At the r²SCAN+rVV10 level, a shorted capacitor of polar (Pca21) ZrO2 (001) between Ti-ended TiN(111) electrodes (8 cation planes thick, rock-salt TiN strained to fit the film, abrupt single-domain model, polarization counted from cubic fluorite, polarized from bottom to top, with one O moved from the film's outermost layer into the electrode at the top interface, one per 80 Å², neutral cell, planes counted from the interface that the polarization points away from) (remark: not checked against measurements; an electrode reconstructed; the defect may be spread over several sites) shows a defect-induced band shift relative to the Fermi level in cation plane 1 of 0.01 eV, a defect-induced band shift relative to the Fermi level in cation plane 2 of 0.04 eV, a defect-induced band shift relative to the Fermi level in cation plane 3 of 0.07 eV, a defect-induced band shift relative to the Fermi level in cation plane 4 of 0.10 eV, a defect-induced band shift relative to the Fermi level in cation plane 5 of 0.13 eV and a defect-induced band shift relative to the Fermi level in cation plane 6 of 0.16 eV.
At the r²SCAN+rVV10 level, a shorted capacitor of polar (Pca21) ZrO2 (001) between O-ended RuO2(100) electrodes (8 cation planes thick, rutile RuO2 strained to fit the film, abrupt single-domain model, polarization counted from cubic fluorite, polarized from bottom to top, with one O moved from the film's outermost layer into the electrode at the bottom interface, one per 80 Å², neutral cell, planes counted from the interface that the polarization points away from) (remark: not checked against measurements; an electrode reconstructed; the film's middle turned into the tetragonal phase) shows a defect-induced band shift relative to the Fermi level in cation plane 1 of 0.01 eV, a defect-induced band shift relative to the Fermi level in cation plane 2 of 0.07 eV, a defect-induced band shift relative to the Fermi level in cation plane 3 of 0.12 eV, a defect-induced band shift relative to the Fermi level in cation plane 4 of -0.07 eV, a defect-induced band shift relative to the Fermi level in cation plane 5 of -0.24 eV and a defect-induced band shift relative to the Fermi level in cation plane 6 of -0.41 eV.
At the r²SCAN+rVV10 level, a shorted capacitor of wurtzite Al0.67Sc0.33N (0001) between Al(111) electrodes (8 cation planes thick, ordered alloy with zigzag chains of the rarer cation, fcc Al strained to fit the film, abrupt single-domain model, polarized from bottom to top, with one N vacancy in the layer of cation plane 5 from the bottom, one per 55 Å², neutral cell, planes counted from the interface that the polarization points away from) (remark: not checked against measurements; an electrode reconstructed) shows a defect-induced band shift relative to the Fermi level in cation plane 1 of -0.13 eV, a defect-induced band shift relative to the Fermi level in cation plane 2 of -0.29 eV, a defect-induced band shift relative to the Fermi level in cation plane 3 of -0.49 eV, a defect-induced band shift relative to the Fermi level in cation plane 4 of -0.69 eV, a defect-induced band shift relative to the Fermi level in cation plane 5 of -0.92 eV and a defect-induced band shift relative to the Fermi level in cation plane 6 of -0.53 eV.
According to r²SCAN+rVV10, a shorted capacitor of polar (Pca21) Hf0.5Zr0.5O2 (001) between Ru(0001) electrodes (8 cation planes thick, ordered alloy, hcp Ru strained to fit the film, abrupt single-domain model, polarization counted from cubic fluorite, polarized from bottom to top, with one O vacancy in the outermost layer at the top interface, one per 79 Å², neutral cell, planes counted from the interface that the polarization points away from) (remark: not checked against measurements; the electrode is strained by up to 5.9%) has a defect-induced band shift relative to the Fermi level in cation plane 1 of -0.03 eV, a defect-induced band shift relative to the Fermi level in cation plane 2 of -0.04 eV, a defect-induced band shift relative to the Fermi level in cation plane 3 of -0.06 eV, a defect-induced band shift relative to the Fermi level in cation plane 4 of -0.08 eV, a defect-induced band shift relative to the Fermi level in cation plane 5 of -0.10 eV and a defect-induced band shift relative to the Fermi level in cation plane 6 of -0.12 eV.
According to r²SCAN+rVV10, a short-circuited MoSi2(110)/wurtzite AlN(0001)/MoSi2(110) capacitor (8 cation planes thick, tetragonal MoSi2 strained to fit the film, abrupt single-domain model, polarized from bottom to top, with one N vacancy in the outermost layer at the top interface, one per 75 Å², neutral cell, planes counted from the interface that the polarization points away from) (remark: not checked against measurements; an electrode reconstructed) has a defect-induced band shift relative to the Fermi level in cation plane 1 of 0.03 eV, a defect-induced band shift relative to the Fermi level in cation plane 2 of 0.04 eV, a defect-induced band shift relative to the Fermi level in cation plane 3 of 0.06 eV, a defect-induced band shift relative to the Fermi level in cation plane 4 of 0.07 eV, a defect-induced band shift relative to the Fermi level in cation plane 5 of 0.09 eV and a defect-induced band shift relative to the Fermi level in cation plane 6 of 0.11 eV.
According to r²SCAN+rVV10, a zero-bias junction of FE ZrO2(001) (Pca2_1) with O-terminated IrO2(100) on both sides (8 cation planes thick, rutile IrO2 strained to fit the film, single domain, polarization counted from cubic fluorite, polarized from bottom to top, with one O moved from the film's outermost layer into the electrode at the bottom interface, one per 80 Å², neutral cell, planes counted from the interface that the polarization points away from) (remark: not checked against measurements; an electrode reconstructed; the film didn't stay uniform, so its phase and any polarization are only the starting ones) has a defect-induced band shift relative to the Fermi level in cation plane 1 of -0.09 eV, a defect-induced band shift relative to the Fermi level in cation plane 2 of -0.13 eV, a defect-induced band shift relative to the Fermi level in cation plane 3 of -0.14 eV, a defect-induced band shift relative to the Fermi level in cation plane 4 of -0.13 eV, a defect-induced band shift relative to the Fermi level in cation plane 5 of -0.11 eV and a defect-induced band shift relative to the Fermi level in cation plane 6 of -0.08 eV.
According to r²SCAN+rVV10, an MFM capacitor at V = 0 (film: Pca21 Hf0.5Zr0.5O2 (001), both electrodes: Cr (110)) (8 cation planes thick, ordered alloy, bcc Cr strained to fit the film, abrupt single-domain model, polarization counted from cubic fluorite, polarized from bottom to top, with one O moved from the film's outermost layer into the electrode at the bottom interface, one per 79 Å², neutral cell, planes counted from the interface that the polarization points away from) (remark: not checked against measurements; the electrode is strained by up to 5.4%) has a defect-induced band shift relative to the Fermi level in cation plane 1 of 0.10 eV, a defect-induced band shift relative to the Fermi level in cation plane 2 of -0.12 eV, a defect-induced band shift relative to the Fermi level in cation plane 3 of -0.13 eV, a defect-induced band shift relative to the Fermi level in cation plane 4 of -0.10 eV, a defect-induced band shift relative to the Fermi level in cation plane 5 of -0.08 eV and a defect-induced band shift relative to the Fermi level in cation plane 6 of -0.05 eV.